{"compound": "α-quartz SiO2(10-10) surface with 7.6 vicinal silanols/nm²", "system": "band of the antisymmetric deformation of CH3 bonded to Si (6 modes per cell) at the reacting site after the step O-H* + SiMe3(NMe2) → O-SiMe3* + HNMe2, slab model with a cell area of 1.3 nm²", "method": "r2SCAN+rVV10", "remark": "such values missed their lab check in r2SCAN+rVV10; the product may have lower forms", "harmonic frequency ω of the band's lowest-frequency mode [cm^-1]": 1433, "upper end of the band's harmonic frequency range [cm^-1]": 1460, "ω_harm for an E-field along the surface normal [cm^-1]": 1458, "band position (harmonic, electric vector parallel to the surface) [cm^-1]": 1447}
{"compound": "B-O bond-breaking reaction of water with the borosilicate glass model B(OH)2-OSi(OH)3 in aqueous solution", "system": "6 additional explicit water molecules, pure water, associative mechanism", "method": "LC-ωPBE-D3(BJ)/SMD//B3LYP-D4", "remark": "this method missed its lab check; in ωB97M-V/SMD it lies below a neighboring minimum, so is no barrier from that side", "ΔG‡(TS2, H transfer) measured from the separated reactants at 25 °C [kJ/mol]": 20.5, "fourth transition-state free energy with respect to infinitely separated reactants (boron–oxygen bond cleavage, 25 °C) [kJ/mol]": 39.2}
{"compound": "polar Pca2_1 ZrO2(001) slab between the (110) faces of two tungsten electrodes shorted together", "system": "8 cation planes thick, bcc W strained to fit the film, abrupt single-domain model, polarization counted from cubic fluorite, with 1/2 H added for each outermost cation at its top interface", "method": "TASK on r2SCAN+rVV10 geometries", "remark": "not checked against measurements", "ferroelectric modulation of the two-interface mean electron barrier (P↑ minus P↓) [eV]": -0.10}
{"compound": "C", "space_group": "Fd-3m", "system": "S on C's site next to S on C's site, charge -1, spin 1/2, about Cs symmetry, nucleus: C with 4 C at 1.43 to 1.60 Å and 1 S at 2.08 Å, 2.08 Å from the atom with the most spin", "method": "r2SCAN on HSE06 geometries", "∫(ρ↑ − ρ↓) dV over the atom's Voronoi cell [electrons]": 0.015}
{"compound": "bare Ge(001)-2×1", "system": "band of the rock of PH2 bonded to Ge (one mode per cell) at the reacting site after the step PH3(g) → PH2* + H* (at the two atoms of one dimer (bare Ge and bare Ge)), slab model with a cell area of 2.6 nm²", "method": "GGA-PBEsol", "remark": "the product may have lower forms", "harmonic frequency [cm^-1]": 641}
{"compound": "Al(N(CH3)2)3 adsorbed on Al-terminated RuAl(100) precovered with 6.2 CO per nm²", "system": "1.61 nm² cell", "method": "optB88-vdW//rev-vdW-DF2", "remark": "the same calculation in rev-vdW-DF2 missed its lab check on clean surfaces; an adsorbed state may be short-lived; it binds differently on the clean surface", "ΔΔE_ads vs. clean surface (positive = weaker binding) [eV]": 2.08}
{"compound": "aqueous cleavage of the Si-C bond of SiF3-CH2SiH3 (a cluster model of SiC or SiCO) by water (helped by ethylenediamine)", "system": "plus 3 explicit H2O, etchant conc. 1 M, proceeding associatively", "method": "ωB97M-V/SMD//B3LYP-D4", "remark": "this method missed its lab check", "gas-phase electronic contribution to the activation free energy at 25 °C [kJ/mol]": 269.6, "continuum solvation contribution to the Gibbs energy of activation at 25 °C [kJ/mol]": -133.0, "vibrational zero-point term in the activation Gibbs energy at T = 25 °C [kJ/mol]": -5.5, "thermal enthalpy contribution to ΔG‡ at 25 °C [kJ/mol]": -2.8, "entropic contribution (−TΔS‡) to the Gibbs free energy of activation at 25 °C [kJ/mol]": 6.2}
{"compound": "amorphous HfO2 on amorphous InGaZnO4", "system": "In atom (bonded to 4 O at 2.03 to 2.12 Å; 4.8 Å from the defect's centre; 5.6 Å into the amorphous InGaZnO4 from the other interface) at an O vacancy with added 2 H (charge +4; 5.5 Å into the amorphous InGaZnO4 from the interface) in a stack", "method": "HSE", "remark": "one small model of the interface; includes a wider rearrangement of the stack; atoms move off their sites; the passivant doesn't stay bonded at the defect", "IAO atomic charge of indium in the electronic ground state [e]": 1.21}
{"compound": "Co(CO)3 adsorbed on Si-terminated CoSi2(111) precovered with 5.4 N per nm²", "system": "1.12 nm² cell", "method": "rev-vdW-DF2", "remark": "this method missed its lab check on clean surfaces; the surface itself rearranges; the layer has a lower arrangement that the search missed; may include a further rebuilding of the surface; the layer is metastable", "energy of formation from Co(s), CH4(g), H2O(g) and H2(g) [eV]": 3.81}
{"compound": "polar orthorhombic (Pca21) Hf0.5Zr0.5O2 with Ho on 18.8% of the cation sites and compensating vacancies on 4.69% of the O sites", "system": "stress-free, one quasi-random Hf13Zr13Ho6O61 cell", "method": "GGA-PBEsol", "remark": "not checked against measurements; the polar phase is strongly distorted; a more distorted form of the stress-free polar phase is lower", "unit-cell dimension a [Å]": 5.225, "lattice constant b [Å]": 5.118, "lattice constant c [Å]": 5.125}
{"compound": "gas-phase formation of B(OCH3)3 and HBr from BBr(OCH3)2 and CH3OH by protonolysis", "method": "ωB97X-D3(BJ)", "R_B–Br (reacting bond in reactant 1) [Å]": 1.94, "Mayer's bond order for the reacting boron-bromine bond in the first-listed reactant": 1.21, "Hirshfeld atomic charge on boron in reactant 1 [e]": 0.24, "H–O bond length (reacting bond, second reactant) [Å]": 0.96, "Mayer bond order (MBO) of the reactive H–O bond in the second reactant": 0.98}
{"compound": "tungsten carbide (WC)", "space_group": "P-6m2, No. 187", "system": "unsupported Ø 0.97 nm nanowire with [10-10] axial orientation, made, 36 atoms/cell, cell formula W18C18, 300 K, I ∥ wire axis", "method": "r²SCAN", "remark": "not checked against measurements; magnetic here, unlike the bulk, perhaps spuriously; functionals differ widely on its moments; another spin state competes; very sensitive to the Fermi level", "conductance in the ballistic limit [G₀]": 1.31, "ballistic conductance per unit area [×10¹⁵ S/m²]": 0.137, "ballistic conductance per unit area normalised by its bulk value": 0.517, "conductivity ratio σ/σ_bulk assuming equal, constant relaxation times": 0.130, "majority-spin ballistic conductance fraction G_maj/(G_maj + G_min) [%]": 46}